First-principles data

* Ti6ZnSi in Pm-3, no. 200: DFT-HSE06 bulk modulus 130 GPa